Computed values

At the HSE06 on r²SCAN+rVV10 geometries level, wurtzite AlN with B on 16.7% of the cation sites ((0001) film at -1% biaxial strain, one quasi-random Al40B8N48 cell, uniform polarization reversal through the layered hexagonal structure) (remark: not checked against measurements) shows a switching barrier Eb of 398.2 meV per formula unit.
At the HSE06 on r²SCAN+rVV10 geometries level, scandium-doped wurtzite AlN (25% of cation sites) ((0001)-oriented film at 0% epitaxial strain, biaxial, one Al₃₆Sc₁₂N₄₈ special quasirandom structure, uniform switching through the hexagonal layered (h-BN-type) phase) (remark: not checked against measurements) shows a switching barrier Eb of 280.0 meV per formula unit.
At the r²SCAN+rVV10 level, wurtzite Al₀.₆₇Sc₀.₃₃N with 6.25% Be on the cation sublattice compensated by V_N on 2.08% of N sites (unstressed, one Al₂₉Sc₁₆Be₃N₄₇ SQS, uniform polarity inversion across the flat-layer hexagonal state) (remark: not checked against measurements) shows a switching barrier Eb of 101.0 meV per formula unit, a reaction energy of polarization switching, E_final − E_initial, without dopant rearrangement of 32.2 meV per formula unit and a Ps along c (ΔP/2) of 105.9 μC cm⁻².
At the r²SCAN level, polar orthorhombic (Pca21) Hf0.5Zr0.5O2 ((001) film at 0% biaxial strain, one quasi-random Hf16Zr16O64 cell, uniform polarization reversal with oxygen crossing the cation planes, through Pbcm) (remark: not checked against measurements) shows a switching barrier Eb of 164.5 meV per formula unit and a Ps along c (ΔP/2) of 68.5 μC cm⁻².
At the PBEsol level, barium-doped HfO₂ in the polar Pca2_1 phase, Ba on 3.12% of cation sites with compensating V_O on 1.56% of O sites ((001) film, -3% biaxial strain, Hf₃₁BaO₆₃ SQS cell, homogeneous polarization switching via the tetragonal phase) (remark: not checked against measurements) shows a switching barrier Eb of 98.3 meV per formula unit, a reaction energy of polarization switching, E_final − E_initial, without dopant rearrangement of 58.4 meV per formula unit and a Ps along c (ΔP/2) of 56.9 μC cm⁻².
According to r²SCAN+rVV10, cadmium-doped wurtzite ZnO (16.7% of cation sites) (unstressed, one Zn₄₀Cd₈O₄₈ SQS, uniform polarity inversion across the flat-layer hexagonal state) (remark: not checked against measurements) has a switching barrier Eb of 102.0 meV per formula unit, a reaction energy of polarization switching, E_final − E_initial, without dopant rearrangement of 0.5 meV per formula unit and a Ps along c (ΔP/2) of 81.3 μC cm⁻².
At the PBEsol level, indium-doped HfO₂ in the polar Pca2_1 phase, In on 6.25% of cation sites with compensating V_O on 1.56% of O sites (0 GPa, one Hf₃₀In₂O₆₃ quasirandom supercell, spatially uniform +P to −P switching, cross-plane oxygen motion through Pbcm) (remark: not checked against measurements) shows a switching barrier Eb of 178.7 meV per formula unit, a reaction energy of polarization switching, E_final − E_initial, without dopant rearrangement of 11.7 meV per formula unit and a Ps along c (ΔP/2) of 68.0 μC cm⁻².
According to r²SCAN+rVV10, nickel-doped Hf₀.₅Zr₀.₅O₂ in the polar Pca2_1 phase, Ni on 9.38% of cation sites with compensating V_O on 4.69% of O sites (zero stress, one Zr₁₅Hf₁₄Ni₃O₆₁ SQS supercell, best unconstrained minimum-energy path found for switching 32 f.u.) (remark: not checked against measurements) has a switching barrier Eb of 49.7 meV per formula unit.
At the HSE06 on r²SCAN+rVV10 geometries level, Pca2_1 HfO₂:Zr (25% of cation sites) with the dopants placed in successive adjacent cation planes perpendicular to the polar phase's c axis (stress-free Hf₂₄Zr₈O₆₄ supercell, lowest-barrier unconstrained polarization reversal pathway found in 32 f.u.) (remark: not checked against measurements) shows a switching barrier Eb of 69.6 meV per formula unit.
At the HSE06 on r²SCAN+rVV10 geometries level, cadmium-doped Hf₀.₅Zr₀.₅O₂ in the polar Pca2_1 phase, Cd on 3.12% of cation sites with compensating V_O on 1.56% of O sites (zero stress, one Zr₁₆Hf₁₅CdO₆₃ SQS supercell, best unconstrained minimum-energy path found for switching 32 f.u.) (remark: not checked against measurements) shows a switching barrier Eb of 43.9 meV per formula unit.
According to HSE06 on r²SCAN+rVV10 geometries, indium-doped wurtzite AlN (33.3% of cation sites) ((0001)-oriented film at -3% epitaxial strain, biaxial, one Al₃₂In₁₆N₄₈ special quasirandom structure, uniform switching through the hexagonal layered (h-BN-type) phase) (remark: not checked against measurements) has a switching barrier Eb of 675.8 meV per formula unit.
At the r²SCAN level, gadolinium-doped wurtzite AlN (33.3% of cation sites) ((0001)-oriented film at +2% epitaxial strain, biaxial, one Al₃₂Gd₁₆N₄₈ special quasirandom structure, uniform switching through the hexagonal layered (h-BN-type) phase) (remark: not checked against measurements) shows a switching barrier Eb of 278.4 meV per formula unit and a reaction energy of polarization switching, E_final − E_initial, without dopant rearrangement of 1.3 meV per formula unit.
According to r²SCAN, Ti-doped polar orthorhombic HfO₂ (Pca2₁) with Ti on 3.12% of cation sites (zero stress, single Hf₃₁TiO₆₄ SQS cell, homogeneous polarization switching with polar and spacer layers interchanged) (remark: not checked against measurements) has a switching barrier Eb of 55.0 meV per formula unit, a reaction energy of polarization switching, E_final − E_initial, without dopant rearrangement of 0.0 meV per formula unit and a Ps along c (ΔP/2) of 51.8 μC cm⁻².
At the r²SCAN+rVV10 level, yttrium-doped Hf₀.₅Zr₀.₅O₂ in the polar Pca2_1 phase, Y on 6.25% of cation sites with compensating V_O on 1.56% of O sites ((111) film, +3% biaxial strain, Hf₁₅Zr₁₅Y₂O₆₃ SQS cell, homogeneous polarization switching via the tetragonal phase) (remark: not checked against measurements; the tetragonal structure is distorted) shows a switching barrier Eb of 14.2 meV per formula unit, a reaction energy of polarization switching, E_final − E_initial, without dopant rearrangement of 7.7 meV per formula unit, a Ps along c (ΔP/2) of 37.8 μC cm⁻² and a Ps along the film normal of 21.2 μC cm⁻².
At the r²SCAN level, Sn-doped polar orthorhombic ZrO₂ (Pca2₁) with Sn on 6.25% of cation sites (zero stress, single Zr₃₀Sn₂O₆₄ SQS cell, homogeneous polarization switching with polar and spacer layers interchanged) (remark: not checked against measurements; another path to the same state is lower) shows a switching barrier Eb of 54.8 meV per formula unit.
At the r²SCAN level, polar orthorhombic (Pca21) ZrO2 with Co on 3.12% of the cation sites and compensating vacancies on 1.56% of the O sites (stress-free, one quasi-random Zr31CoO63 cell, lowest unconstrained path found for polarization reversal in 32 formula units) (remark: not checked against measurements) shows a switching barrier Eb of 28.9 meV per formula unit.
According to PBEsol, wurtzite GaN with La on 16.7% of the cation sites ((0001) film at +2% biaxial strain, one quasi-random Ga40La8N48 cell, uniform polarization reversal through the layered hexagonal structure) (remark: not checked against measurements) has a switching barrier Eb of 367.1 meV per formula unit, a reaction energy of polarization switching, E_final − E_initial, without dopant rearrangement of 6.1 meV per formula unit and a Ps along c (ΔP/2) of 111.6 μC cm⁻².
At the LDA level, scandium-doped wurtzite GaN (8.33% of cation sites) ((0001)-oriented film at 0% epitaxial strain, biaxial, one Ga₄₄Sc₄N₄₈ special quasirandom structure, uniform switching through the hexagonal layered (h-BN-type) phase) (remark: not checked against measurements) shows a switching barrier Eb of 512.2 meV per formula unit and a reaction energy of polarization switching, E_final − E_initial, without dopant rearrangement of -0.1 meV per formula unit.
At the LDA level, wurtzite Al0.67Sc0.33N with Ga on 8.33% of the cation sites ((0001) film at +2% biaxial strain, one quasi-random Al28Sc16Ga4N48 cell, uniform polarization reversal through the layered hexagonal structure) (remark: not checked against measurements) shows a switching barrier Eb of 87.7 meV per formula unit and a reaction energy of polarization switching, E_final − E_initial, without dopant rearrangement of 3.0 meV per formula unit.
At the LDA level, wurtzite AlN co-doped with Zn (4.17% of cation sites) and Ti (4.17% of cation sites) (zero stress, one Al₄₄Zn₂Ti₂N₄₈ SQS supercell, best unconstrained minimum-energy path found for switching 48 f.u.) (remark: not checked against measurements) shows a switching barrier Eb of 88.7 meV per formula unit.
According to r²SCAN+rVV10, magnesium-doped Hf₀.₅Zr₀.₅O₂ in the polar Pca2_1 phase, Mg on 3.12% of cation sites with compensating V_O on 1.56% of O sites (+2% biaxially strained (001) film, disorder represented by a single Zr₁₆Hf₁₅MgO₆₃ SQS, concerted polarization flip, polar and spacer layers exchanging roles) (remark: not checked against measurements; the path passes a structure below both polar states) has a switching barrier Eb of 17.2 meV per formula unit.
At the HSE06 on r²SCAN+rVV10 geometries level, polar orthorhombic (Pca21) Hf0.5Zr0.5O2 with Ce on 25% of the cation sites (stress-free, one quasi-random Hf12Zr12Ce8O64 cell, lowest unconstrained path found for polarization reversal in 32 formula units) (remark: not checked against measurements; the saddle is unconfirmed) shows a switching barrier Eb of 11.6 meV per formula unit.
According to r²SCAN, wurtzite GaN with substitutional Be (2.08% of cations) and substitutional O (2.08% of anions) (unstressed, one Ga₄₇BeN₄₇O SQS, uniform polarity inversion across the flat-layer hexagonal state) (remark: not checked against measurements) has a switching barrier Eb of 482.1 meV per formula unit, a reaction energy of polarization switching, E_final − E_initial, without dopant rearrangement of 0.0 meV per formula unit and a Ps along c (ΔP/2) of 133.1 μC cm⁻².
At the r²SCAN level, calcium-doped Hf₀.₅Zr₀.₅O₂ in the polar Pca2_1 phase, Ca on 3.12% of cation sites with compensating V_O on 1.56% of O sites (-2% biaxially strained (111) film, disorder represented by a single Zr₁₆Hf₁₅CaO₆₃ SQS, concerted polarization flip, polar and spacer layers exchanging roles) (remark: not checked against measurements) shows a switching barrier Eb of 41.3 meV per formula unit, a reaction energy of polarization switching, E_final − E_initial, without dopant rearrangement of 24.7 meV per formula unit and a Ps along c (ΔP/2) of 49.6 μC cm⁻².